Calculations on oxygen vacancy near the a-HfO2/a-In3GaZn2O8 interface (4-coordinated site (all In) in amorphous In3GaZn2O8, 3.9 Å away from interface 2) with hybrid DFT (HSE06) (remark: one site in one model) yield a net spin moment (charge state 0) of 0.00 μB and a shortest distance across the vacancy, In-In (charge state 0) of 2.98 Å.

With hybrid DFT (HSE06), we obtain for an O vacancy in the near-interface region of SiO2 on polar-face 4H-SiC (depth 0.9 Å in a-SiO2 from interface 1, on Si-face 4H-SiC (0001), site with 2 Si bonds) (remark: one site in one model) a net spin moment (charge state +2) of 0.00 μB and a shortest distance across the vacancy, Si-Si (charge state +2) of 4.43 Å.

Calculations on free-standing 1T-HfS2 monolayer with Ge at the S site with hybrid DFT (HSE06) (remark: a carrier spreads over the cell; such sites, shapes and spins missed their lab check) yield a net spin moment (charge +1) of 1 μB, a distance from the Ge atom to its nearest neighbour, S (charge +1) of 2.47 Å, a height of the Ge atom above the sheet's outer atomic plane (charge +1) of 0.82 Å and a Bader charge of the Ge atom (charge +1) of 0.30 e.

Calculations on interstitial H near the a-HfO2/a-SiO2 interface (within amorphous SiO2, 2.5 Å off interface 2, attached to 1 O in charge state q = +1, to 1 Si in charge state q = -1) with hybrid DFT (HSE06) (remark: one site in one model) yield a net spin moment (charge state +1) of 0.00 μB, a length of the H atom's shortest bond, to O (charge state +1) of 0.965 Å and an intrinsic atomic orbital (IAO) charge of the H atom (charge state +1) of 0.43 e.

With hybrid DFT (HSE06), we obtain for Au-for-Mo substitution in a freestanding 2H-phase MoSe2 monolayer (remark: such sites, shapes and spins missed their lab check) a net spin moment (charge +2) of 3 μB, a distance from the Au atom to its nearest neighbour, Se (charge +2) of 2.49 Å, a Bader charge of the Au atom (charge +2) of -0.02 e, a distance from the Au atom to its nearest neighbour, Se (charge +1) of 2.48 Å, a Bader charge of the Au atom (charge +1) of 0.01 e and a distance from the Au atom to its nearest neighbour, Se (charge 0) of 2.46 Å.

With hybrid DFT (HSE06), we obtain for a near-interface As dangling bond with two As-Ga back bonds in Al2O3/As-terminated GaAs(001) (depth 0.7 Å in the GaAs, upper As-terminated (001) face against Al2O3, interface 1) (remark: one site in one model) a net spin moment (charge state +1) of 0.00 μB, a length of the As atom's shortest bond, to As (charge state +1) of 2.514 Å and an intrinsic atomic orbital (IAO) charge of the As atom (charge state +1) of -0.11 e.

Calculations on a near-interfacial (V_O + NH) defect in a-SiO2/a-InGaZnO4 heterostructure model 2 (in the amorphous InGaZnO4, 2.3 Å away from interface 1) with hybrid DFT (HSE06) (remark: one site in one model; the passivant doesn't stay bonded at the defect) yield a net spin moment (charge state +2) of 0.00 μB.

Calculations on vacant O site near the junction of SiO2 with the (110) surface of Si (2-coordinated site (all Si) in amorphous SiO2, 3.5 Å away from interface 1) with hybrid DFT (HSE06) (remark: one site in one model) yield a net spin moment (charge state +1) of 1 μB, a shortest distance across the vacancy, Si-Si (charge state +1) of 3.95 Å and a largest Hirshfeld spin of one atom, on Si (charge state +1) of 0.68 μB.

Calculations on an O vacancy with added 2 H near the interface of amorphous HfO2 on amorphous InGa3Zn2O8 (0.1 Å into the amorphous HfO2 from interface 2) with hybrid DFT (HSE06) (remark: one site in one model) yield a net spin moment (charge state 0) of 0.00 μB.

With hybrid DFT (HSE06), we obtain for In_Al defect near the interface between amorphous Al2O3 and the amorphous InGaZnO4 beneath it (4-coordinated site (all O) in amorphous Al2O3, 0.8 Å away from interface 1) (remark: one site in one model) a net spin moment (charge state 0) of 0.00 μB, a length of the In atom's shortest bond, to O (charge state 0) of 2 Å and an intrinsic atomic orbital (IAO) charge of the In atom (charge state 0) of 1.31 e.

Calculations on the V-for-Mo substitution in freestanding monolayer 2H-MoTe2 with hybrid DFT (HSE06) (remark: such sites, shapes and spins missed their lab check) yield a net spin moment (charge +1) of 2 μB, a distance from the V atom to its nearest neighbour, Te (charge +1) of 2.68 Å, a Bader charge of the V atom (charge +1) of 1.07 e, a net spin moment (charge 0) of 1 μB, a distance from the V atom to its nearest neighbour, Te (charge 0) of 2.66 Å and a Bader charge of the V atom (charge 0) of 1.07 e.

Calculations on near-interfacial V_O defect with one N atom added, a-Al2O3 on a-InGaZn4O7 (in the amorphous Al2O3, 0.1 Å away from interface 1) with hybrid DFT (HSE06) (remark: one site in one model) yield a net spin moment (charge state 0) of 1 μB, a length of the N atom's shortest bond, to Al (charge state 0) of 1.92 Å, an intrinsic atomic orbital (IAO) charge of the N atom (charge state 0) of -1.06 e and a largest Hirshfeld spin of one atom, on N (charge state 0) of 0.69 μB.